DFT results

bare θ-TaN(0001), ending in Ta, surface Ta atom (bonded to 3 N, and to Cl and Hf of the adsorbate; level with the adsorbate-free surface's top heavy atom; one of 2 alike) beside reacted HfCl4 (split into Cl2Hf (on Ta) and 2 × Cl (on Ta)), areal coverage of 1.12 per square nanometer by r2SCAN ΔSCF on r2SCAN+rVV10 geometries (remark: its lab check passed, but had no case like this; the surface is metastable, as it has a lower form; other products may be lower) => core-level Ta 4f7/2 binding-energy shift (relative to the substrate's own line) -1.09 eV, initial-state part of the Ta 4f7/2 shift (relative to the substrate's own line) -0.64 eV, final-state (screening) part of the Ta 4f7/2 shift (relative to the substrate's own line) -0.45 eV